formula, symmetry, system, method, remark, result, measured
orthorhombic YBiSe₃, "Cmc2₁, no. 36", -, DFT (LDA), -, density 6.54 g/cc, -
tetragonal K₂PtCl₄, "P4/mmm, no. 123", -, DFT-r2SCAN, -, net magnetic moment μ 0.00 μB/atom, -
orthorhombic MnNi, "Pnma, no. 62", -, DFT-r2SCAN, -, density 7.92 g/cc; energy relative to competing phases 88 meV per atom; crystal binding energy relative to isolated atoms 4.14 eV/atom; DOS at the Fermi level 0.41 per eV per atom, -
rhombohedral RbCeS₂, "R-3m, no. 166", -, DFT-r2SCAN, -, formation energy from the elements -2.14 eV/atom, -
orthorhombic K₂Mn₃F₁₂, "C222, no. 21", -, r2SCAN+U, -, maximum local magnetic moment 3.36 Bohr magnetons; saturation magnetization 0.51 T; ferromagnetic stabilization energy relative to the lowest competing magnetic order 8 meV per magnetic atom, -
monoclinic Ho₂NiPt₇, "Pm, no. 6", -, DFT-r2SCAN, the crystal is unstable, energy released on O₂ uptake 16.96 eV per molecule, -
La2ZrS5, Pbam, -, DFT-r2SCAN, -, density 4.79 g/cc; energy relative to competing phases 38 meV per atom; crystal binding energy relative to isolated atoms 5.80 eV/atom, La2ZrS5 (Pnma): density 5.05 g/cm³
Na2Ti3Br8, R3m, -, r2SCAN+rVV10, -, volume 26.2 Å3/atom, -
aragonite CaCO₃, "Pnma, no. 62", -, r2SCAN+rVV10, -, formation energy from the elements -2.48 eV/atom, "formation enthalpy -1207.4 kJ/mol, or -2.5028 eV/atom (aragonite, 298 K, assessed for consistency with phase equilibria)"
cubic LiCa₂Ga, "Fm-3m, no. 225", -, DFT-HSE06, -, net magnetic moment μ 0.00 μB/atom, -
tetragonal ZnFe₄S₅, "P4/n, no. 85", -, DFT-r2SCAN, -, formation energy from the elements -0.53 eV/atom, -
trigonal BaV₃S₆I₂, "P321, no. 150", -, DFT-r2SCAN, -, volume 29.7 Å3/atom, -
monoclinic FeRuO₄, "P2/c, no. 13", -, DFT-r2SCAN, -, net magnetic moment μ 0.33 μB/atom, -
tetragonal TiAgAu₂Sn₂, "I-42d, no. 122", -, DFT-r2SCAN, -, density 10.10 g/cc; energy relative to competing phases 39 meV per atom; crystal binding energy relative to isolated atoms 3.69 eV/atom; DOS at the Fermi level 0.61 per eV per atom, -
cubic YScFe₄, "F-43m, no. 216", -, DFT-r2SCAN, -, net magnetic moment μ 1.19 μB/atom, -
monoclinic CoGeO₃(OH), "P2₁, no. 4", no spin, DFT-r2SCAN, -, formation energy from the elements -1.45 eV/atom, -